Calculated properties

crystal & symmetry & case & functional & remark & result \\
\hline
(100)-oriented CsH$_{2}$I surface & Pmmn, #59 & 10.8-Å-thick slab & r2SCAN+rVV10 & - & IP 5.5 eV \\
TiPtS$_{2}$Se$_{2}$ & Pm, #6 & - & r2SCAN+rVV10 & - & lattice constant a 5.884 Å; unit cell dimension b 3.546 Å; cell length c 5.920 Å \\
Li$_{2}$IrBr$_{5}$Cl & P1, #1 & - & r2SCAN+D3(BJ) & - & density 5.051 g/cc; mean NN distance 2.451 Å; lattice constant a 6.423 Å; unit cell dimension b 6.425 Å; cell length c 6.930 Å; avg. distance from Cl to its 3 NNs 2.433 Å \\
Fe$_{3}$PtPd$_{2}$ & Cmmm, #65 & neutral Pd vacancy ($\mathrm{V_{Pd}}$), 36-site supercell, all Δμ = 0 relative to the elemental phases & PBEsol & - & E$_{f}$ 2.3 eV \\
enargite-type Cu$_{3}$SbS$_{4}$ & - & - & BEEF-vdW & - & electronic density of states near the Fermi level (within about 0.4 eV) 0.262 states/eV per atom \\
WMoS$_{3}$Se & P2/m, #10 & two-dimensional crystal, 2-layer & rVV10 & - & IP 5.7 eV \\
Pt$_{2}$NiGe$_{4}$ & R$\bar{3}$m, #166 & neutral Pt vacancy ($\mathrm{V_{Pt}}$), supercell size: 28 atoms & MS-PBEl & - & electronic density of states near the Fermi level (within about 0.4 eV) 0.378 states/eV per atom \\
WNi$_{2}$ & Immm, #71 & - & r2SCAN & - & average volume per atom 12 Å3/atom \\
Ti$_{2}$C & I4$_{1}$/amd, #141 & - & LDA & - & electronic density of states near the Fermi level (within about 0.4 eV) 0.545 states/eV per atom \\
Cs$_{2}$NaInH$_{6}$ & Fm$\bar{3}$m, #225 & Sr substituting for Cs ($\mathrm{Sr_{Cs}}$), 1 out of 8 & TASK & doubtful & net μ$_{spin}$ per cell 0.000 μ_B; largest atomic spin magnetic moment 0.000 μ_B \\
ScAuZnIn & F-43m & - & MVS & doubtful & electronic density of states near the Fermi level (within about 0.2 eV) 0.316 states/eV per atom; average v$_{F}$ 7.816 10⁵ m/s \\
Ru3CuAl2 & P-3m1 & - & WC & doubtful: it includes the strain energy of another functional's geometry & formation energy from the elements -0.2 eV/atom \\
TaV$_{2}$MoO$_{6}$ & P1, #1 & F substituting for O ($\mathrm{F_{O}}$) (site 2 of 2), 1 out of 18 & SOGGA & doubtful: it includes the strain energy of another functional's geometry & substitution energy 1.3 eV \\
Ge4C & C2/m & (110) surface, 7.2 Å film & AM05 & doubtful: it includes the strain energy of another functional's geometry & surface energy per unit area 0.9 J/m² \\
Co$_{5}$Cu$_{2}$ & R$\bar{3}$m, #166 & - & BEEF-vdW & doubtful: it includes the strain energy of another functional's geometry & formation energy from the elements 0.1 eV/atom \\
BaPtAl6 & P4/mmm & - & mBEEF & - & electronic density of states near the Fermi level (within about 0.4 eV) 0.287 states/eV per atom \\
(11$\bar{2}$0)-oriented MgCd$_{3}$ZnTe$_{5}$ surface & R3m, #160 & 6.8-Å-thick slab & HSE06 & - & calculated bandgap energy 2.5 eV \\
HfZrCS & P$\bar{6}$m2, #187 & Ge substituting for C ($\mathrm{Ge_{C}}$), 1 out of 8 & vdW-DF-cx & - & electronic density of states near the Fermi level (within about 0.4 eV) 0.237 states/eV per atom \\
ZrTiAg$_{8}$ & C2/m, #12 & - & PBEsol & doubtful: it relaxed to a cell whose proportions differ from the given one's by over 8% & formation energy from the elements 0.0 eV/atom \\
Zn6SnO8 & Fm-3m & - & PBEsol & doubtful & ε(0) 21 \\
ZrSnTe$_{3}$S & - & two-dimensional crystal & LDA & - & electronic density of states near the Fermi level (within about 0.4 eV) 0.316 states/eV per atom \\
IrPtNi$_{2}$Si$_{4}$ & Pm, #6 & - & LDA & - & electronic density of states near the Fermi level (within about 0.4 eV) 0.268 states/eV per atom \\
CdHgZnSe$_{3}$ & Cm, #8 & - & PBEsol & without LO-TO splitting & ω$_{max}$(Γ) 212 cm-1 \\
LaY$_{3}$Hf$_{3}$ & Amm2, #38 & - & MS0 & - & calculated bandgap energy 0.0 eV \\
Fe$_{6}$Co$_{4}$PtNi & Amm2, #38 & Ir substituting for Co ($\mathrm{Ir_{Co}}$) (next to 5 Co, 8 Fe and 1 Ni), 1 out of 12 & PBEsol & - & electronic density of states near the Fermi level (within about 0.4 eV) 0.982 states/eV per atom; spin polarization near E$_{F}$ -51.53 %; largest atomic spin magnetic moment 2.747 μ_B \\
Na$_{3}$BrI$_{2}$ & I4/mmm, #139 & - & HSE06 & - & lattice constant a 4.486 Å; cell length c 18.94 Å; density 3.510 g/cc; mean NN distance 3.067 Å; separation of the closest pair of atoms 2.992 Å \\
ScVO$_{4}$ & C2/c, #15 & Ti substituting for Sc ($\mathrm{Ti_{Sc}}$), 1 out of 4 & DD-RSH-CAM & - & calculated ε(lowest unoccupied) − ε(highest occupied) 3.807 eV; net μ$_{spin}$ per cell 1 μ_B; largest atomic spin magnetic moment 1.011 μ_B \\
CdZnIn$_{4}$O$_{8}$ & R3m, #160 & neutral In vacancy ($\mathrm{V_{In}}$) (6-fold site), 28-site supercell, all Δμ = 0 relative to the elemental phases & r2SCAN & - & E$_{f}$ 8.9 eV \\
TiSbTe & Immm & - & r2SCAN-L & doubtful: it includes the strain energy of another functional's geometry & formation energy from the elements -0.5 eV/atom \\
TaW$_{2}$Mo$_{2}$ & R$\bar{3}$m, #166 & vanadium substituting for W, 1 out of 14 & HSE06 & - & electronic density of states near the Fermi level (within about 0.4 eV) 0.346 states/eV per atom \\
(11$\bar{2}$0)-oriented HfNiGe surface & P6$_{3}$mc, #186 & 8.1-Å-thick slab & WC & - & E$_{vac}$ − E$_{F}$ 4.1 eV \\
ilmenite-type ZnGeO$_{3}$ & - & - & PBEsol & - & average volume per atom 10 Å3/atom \\